Simulation summary

| formula | symmetry | system | theory | remark | result | lab value |
|---|---|---|---|---|---|---|
| tetragonal ScSnTe | P4/nmm, #129 | under 4 GPa | r2SCAN-L | - | density of states within about 0.2 eV of the Fermi level 0.481 states/eV per atom | - |
| monoclinic BaSr<sub>2</sub>Cu<sub>3</sub>O<sub>6</sub> | C2/m, #12 | - | r2SCAN | - | mean distance from Sr to its 8 nearest neighbours 2.640 Å; mean distance from Ba to its 8 nearest neighbours 2.702 Å | - |
| orthorhombic bromine(V) fluoride | Cmc2<sub>1</sub>, #36 | - | PBEsol+D3(BJ) | - | volume 13.0 Å³/atom | - |
| tetragonal HfRh<sub>2</sub>Cu | P4/mmm, #123 | - | HSE06 | without LO-TO splitting | top optical phonon 217 cm-1 | - |
| rhombohedral sodium ruthenium fluoride (NaRuF₆) | #148 | -1% biaxial strain in the (0001) plane | PBEsol | doubtful: it relaxed to a cell whose proportions differ from the given one's by over 8% | lowest optical phonon at the zone centre (negative if imaginary) 46.03 cm⁻¹ | - |
| orthorhombic ordered Al<sub>0.75</sub>Ga<sub>0.25</sub>P<sub>0.75</sub>As<sub>0.25</sub> | Pmm2, #25 | - | r2SCAN | - | lowest optical phonon at the zone centre (negative if imaginary) 95.31 cm⁻¹; mean electronic relative permittivity 8.059; long-wavelength refractive index (mean over directions) 2.839 | - |
| rhombohedral VSn<sub>2</sub>S<sub>3</sub>Se<sub>3</sub> | R3, #146 | ε<sub>biax</sub> = +2.4% in the (0001) plane, all other strains zero | HSE06+D3(BJ) | - | density of states within about 0.2 eV of the Fermi level 0.224 states/eV per atom; energy relative to the unstrained cell 13.00 meV/atom; mean in-plane stress, positive in tension 3.807 GPa | - |
| orthorhombic TiAuZnGa | Pmmm, #47 | - | PET-OMAD-S (machine-learned potential) | - | volume 15.4 Å³/atom | - |
| tetragonal ordered Cs<sub>0.25</sub>K<sub>0.25</sub>Rb<sub>0.5</sub>MgP | I4mm, #107 | +2% equibiaxial strain in (100) | PBEsol | - | volume 27.3 Å³/atom | - |
| tetragonal LaZr<sub>2</sub>Ni | P4/mmm, #123 | - | PBEsol | without LO-TO splitting | top optical phonon 168 cm-1 | - |
| monoclinic BiSb<sub>3</sub>In<sub>4</sub>O<sub>12</sub> | Pm, #6 | - | HSE12 | - | volume 13.4 Å³/atom | - |
| tetragonal Mg<sub>3</sub>Pt<sub>2</sub>Ag | P4/mmm, #123 | - | BEEF-vdW | - | volume 17.1 Å³/atom | - |
| tetragonal ordered LiIn<sub>0.5</sub>Al<sub>0.5</sub>S<sub>2</sub> | I-42m, #121 | - | r2SCAN | - | energy of formation -1.32 eV/atom | - |
| trigonal CrTiSi<sub>2</sub>C<sub>4</sub> | P3m1, #156 | - | HSE06 | - | net moment 0.25 μB/atom | - |
| 27R-SiC | R3m | -2% uniaxial strain along [0001] | GFN1-xTB (tight binding) | - | computed smallest direct gap 3.095 eV | unstrained SiC (cubic, F-43m): smallest direct gap 6.0 eV (300 K) |
| trigonal strontium zincate | P3<sub>1</sub>21, #152 | - | vdW-DF-cx | - | lowest optical phonon at the zone centre (negative if imaginary) 22.37 cm⁻¹ | - |
| rhombohedral Mg<sub>3</sub>InAlS<sub>6</sub> | R3m, #160 | - | HSE06+D3(BJ) | - | mean electron mass 0.38 m_e | - |
| hexagonal Ti<sub>4</sub>Ga<sub>3</sub> | P6/mmm, #191 | - | HSE06 | without LO-TO splitting | top optical phonon 345 cm-1 | - |
| orthorhombic K<sub>2</sub>Li<sub>2</sub>HfTe<sub>4</sub> | C222, #21 | - | rev-vdW-DF2 | - | mean electron mass 0.97 m_e | - |
| CuZnAs | Cmcm | - | r2SCAN+rVV10 | without LO-TO splitting | top optical phonon 257 cm-1 | - |
| hexagonal CaAl<sub>2</sub>Si<sub>2</sub> | P6<sub>3</sub>/mmc, #194 | - | HISS | - | computed band gap 0.00 eV | CaAl2Si2 (CaAl2Si2 type, P-3m1): band gap 0 eV (a metal, no gap) |
| orthorhombic BaCaZnAs<sub>2</sub> | Cmc2<sub>1</sub>, #36 | - | AK13 | - | hole mass (harmonic mean over directions) 0.426 m_e | - |
| trigonal In<sub>3</sub>NPSb | P3m1, #156 | - | PET-MAD-S 1.6 (machine-learned potential) | - | bulk modulus 63 GPa | - |
| tetragonal GaBP<sub>2</sub> | P-4m2, #115 | - | HSE06 | - | mean electron mass 0.25 m_e | - |